DFT results

formula & space group & case & method & result \\
\hline
Cu2Mo4O13 & P-1 & (1-10) surface & r²SCAN & surface energy γ 0.33 J m⁻² \\
Cd2GeSiP4 & No. 82 & - & r²SCAN & crystallographic density Dx 4.27 g/cm^3; energy above the convex hull of competing phases 0 meV per atom; cohesion energy 3.26 eV atom⁻¹ \\
Ti4Au4C3 & No. 166 & - & r²SCAN & ΔHf -0.68 eV atom⁻¹ \\
Ba3Fe2TiO9 & No. 186 & - & HSE06 & calculated minimum direct band gap 2.24 eV; crystallographic density Dx 6.13 g/cm^3; energy above the convex hull of competing phases 32 meV per atom \\